According to DFT-HSE06, a neutral vacancy on the Te sublattice (site 2 of 2) in ordered CdS$_{0.2}$Te$_{0.8}$ [I$\bar{4}$m2] (supercell size: 30 atoms, reference: pure elements) (remark: doubtful: it includes the strain energy of another functional's geometry) has a formation enthalpy of 2.95 eV.
At the DFT-r2SCAN level, a neutral vacancy on the Zn sublattice in a sheet of lead zinc telluride (PbZnTe$_2$) (supercell size: 36 atoms, reference: pure elements) shows a formation enthalpy of 1.92 eV.